According to RPBE at r²SCAN's lattice, the point defect P(i) in indium monophosphide (q = 0, point group Cs) has a length of the defect's P-P bond from a single-k-point calculation in a supercell of 64 sites of 2.168 Å.